According to r2SCAN, CoZr$_2$S$_4$ (Cm) has an average phonon frequency ⟨ω⟩ of 226 cm^-1, a T$_D$ derived from the average phonon frequency of 433 K, a largest phonon band gap of 27 cm^-1, a phonon zero-point energy E$_{ZP}$ of 42.0 meV/atom and a constant-volume specific heat capacity at 298 K of 0.423 J/(g K).
According to r²SCAN+SOC, holes in CrW3O12 (P1) has a Seebeck coefficient S at T = 900 K and doping concentration 1e+18 cm⁻³ of 864 μV K⁻¹, a Seebeck coefficient S at T = 900 K and doping concentration 1e+19 cm⁻³ of 666 μV K⁻¹, a Seebeck coefficient S at T = 900 K and doping concentration 1e+20 cm⁻³ of 468 μV K⁻¹ and a Seebeck coefficient S at T = 900 K and doping concentration 1e+21 cm⁻³ of 271 μV K⁻¹.
At the r²SCAN+U level, CaCrF4 (I4/mcm) (at 300 K) shows a 100 × F$_{cubic}$/F$_{harmonic}$ at classical thermal displacements of 20, a percentage contribution of four-phonon processes to the scattering of heat-carrying phonons of 10 and a percentage of κ$_{lat}$ carried by phonon coherences of 10.
At the r²SCAN+U and HSE06 level, Ca$_2$InMoO$_6$ (P2$_1$/c) shows a max. polar LO freq. of 760 cm^-1.
According to r2SCAN, Nb$_2$C (niobium hemicarbide) (Pnma) (remark: without LO-TO splitting) has a top zone-centre optical mode of 656 cm^-1.
According to r²SCAN and r²SCAN+rVV10, Rb3SmP2S8 (P21, #4) has a largest component of the Pockels tensor of 0.67 pm/V, a largest EO figure of merit n³r of 4.89 pm/V and a largest electro-optic n³r normalised to the permittivity along the field of 0.60 pm/V.
At the r²SCAN+U level, pyrochlore Tm$_2$Mn$_2$O$_7$ (calculated at 600 K) shows a lattice thermal conductivity (k$_L$) of 2.5 W/(m·K), a lattice thermal conductivity κ$_l$ in the absence of isotopic disorder of 2.5 W/(m·K), a κ$_{lat}$ (grain size 100 nm) of 2.0 W/(m·K), a phonon thermal diffusivity D$_{ph}$ of 0.70 mm²/s, a volumetric specific heat at constant volume of 3.55 MJ/(m³ K) and a heat-capacity-weighted anharmonic phonon linewidth as a percentage of frequency of 5.5.
According to HSE06+SOC, electrons in SrAg2SnSe4 (I222) has a highest power factor normalised by the relaxation time at room temperature with a Seebeck coefficient of magnitude no less than 100 microvolts per K of 2.2 ×10¹⁰ W/(m K² s), a highest power factor normalised by the relaxation time at 600 K with a Seebeck coefficient of magnitude no less than 100 microvolts per K of 6.1 ×10¹⁰ W/(m K² s) and a highest power factor normalised by the relaxation time at 900 K with a Seebeck coefficient of magnitude no less than 100 microvolts per K of 20 ×10¹⁰ W/(m K² s).
At the r²SCAN+U level, LiFeSi$_2$O$_6$ clinopyroxene (P2$_1$/c) shows a √⟨u_a²⟩ of Si at 298 K of 0.061 Å, a root-mean-square displacement of silicon atoms along b at 298 K of 0.069 Å, a Si c-axis RMS displacement at 298 K of 0.061 Å, a √⟨u_a²⟩ of O at 298 K of 0.080 Å, a root-mean-square displacement of oxygen atoms along b at 298 K of 0.091 Å and an O c-axis RMS displacement at 298 K of 0.081 Å.
At the r2SCAN level, Rb$_3$BiO$_3$ (P2$_1$3) shows a rubidium phonon band centre of 84 cm^-1, a bismuth phonon band centre of 106 cm^-1 and an oxygen phonon band centre of 312 cm^-1.
According to r2SCAN, Ba$_2$As$_2$O$_5$ (P2$_1$/c) (calculated at 300 K) has a lattice thermal conductivity (k$_L$) of 1.3 W/(m·K), a lattice thermal conductivity κ$_l$ in the absence of isotopic disorder of 1.3 W/(m·K), a κ$_{lat}$ (grain size 100 nm) of 1.1 W/(m·K), a phonon thermal diffusivity D$_{ph}$ of 0.69 mm²/s, a volumetric specific heat at constant volume of 1.94 MJ/(m³ K) and a heat-capacity-weighted anharmonic phonon linewidth as a percentage of frequency of 6.5.
According to HSE06+SOC, holes in Ag2MgP2S6 (C2/c) has a maximum PF/τ at room temperature of 14 ×10¹⁰ W/(m K² s), a maximum PF/τ at 600 K of 32 ×10¹⁰ W/(m K² s) and a maximum PF/τ at 900 K of 42 ×10¹⁰ W/(m K² s).
At the r²SCAN and r²SCAN+rVV10 level, KZnAs (P$\bar{6}$m2) shows a max. polar LO freq. of 274 cm^-1.
At the r2SCAN level, LuB$_2$C (Pbam) shows a B–C nearest-neighbor distance of 1.59 Å and a Lu–C nearest-neighbor distance of 2.51 Å.
At the r²SCAN+U and HSE06 level, LuCu3Fe4O12 (Im-3) (remark: has imaginary modes) shows a high-frequency relative permittivity of 7.86, a refractive index of 2.80, a n$_{max}$ − n$_{min}$ of 0.000, a R (below E$_g$) of 0.225, an electronic dipole polarizability of 33.0 Å³ per formula unit and a max. polar LO freq. of 660 cm^-1.
At the r2SCAN level, BaZrSi$_3$O$_9$ (barium zirconium trisilicate) (P$\bar{6}$c2) (calculated at 300 K) shows a lattice thermal conductivity κ$_L$ of an individual 100 nm crystallite along the a axis of 1.7 W/(m·K), a κ$_L$ along b in a single 100 nm grain of 1.7 W/(m·K) and an intragrain lattice thermal conductivity along c for a grain size of 100 nm of 2.7 W/(m·K).